Q: What does DFT-r2SCAN give for cubic silver (Fm-3m, no. 225) (pure shear stress on the (001) plane in the [110] direction) (remark: not checked against measurements; approximate; only a few wavevectors were tested)?
A: The ideal strength (true stress, limited by elastic instability) is 4.10 GPa and the engineering shear strain at which the crystal first becomes unstable is 12.7 %.

Task: estimate the DFT-r2SCAN result for cubic sodium chloride (Fm-3m, no. 225) ([100] tensile deformation with full transverse and shear relaxation) (remark: not checked against measurements; approximate; only a few wavevectors were tested).
Answer: soft-phonon-limited theoretical strength (true stress) 2.95 GPa and tensile engineering strain at first instability 10.2 %

Task: estimate the DFT-r2SCAN result for hexagonal IrAl3 (P63/mmc, no. 194) (Na3As-type phase, under pure shear stress on (0001) along [-12-10]) (remark: not checked against measurements; approximate; only a few wavevectors were tested).
Answer: ideal strength (true stress, limited by elastic instability) 9.85 GPa and engineering shear strain at which the crystal first becomes unstable 19.6 %

Task: estimate the DFT-r2SCAN result for Os (P63/mmc) (in tension along [10-10], other stresses relaxed) (remark: not checked against measurements; approximate; only a few wavevectors were tested).
Answer: soft-phonon-limited theoretical strength (true stress) 51.8 GPa and tensile engineering strain at first instability 13.7 %